Simulation summary

compound  case  functional  remark  harmonic frequency ω [cm⁻¹]
α-cristobalite SiO2(101) with 4.9 single silanols per nm²  band of the bend of OH bonded to Si (mixed with the Si-O stretch of OH bonded to Si; motion of the slab's own bonds; the lower in wavenumber of 2 such; one mode per cell) at the reacting site before the step O-SiMe3* + AlCl3 → O-AlCl2* + SiMe3Cl (earlier: SiMe3(NMe2) binds at O-H and loses NMe2 as HNMe2), 1.6 nm² cell  GGA-PBEsol  such values missed their lab check in r2SCAN+rVV10  873
4H-SiC  Si<sub>C</sub>–N<sub>i</sub> center, 4H polytype, charge +1, C1 symmetry, local vibrational mode: the highest of 5  PBEsol at r2SCAN's lattice  -  1063